First-principles data

crystal & space group & case & functional & remark & γ$_{surf}$ [J/m²] \\
\hline
(10-10)-oriented trigonal intermetallic PtCu$_2$ surface & P-3m1 & 9.2 Å film & HSE12s & doubtful: it includes the strain energy of another functional's geometry & 1.77 \\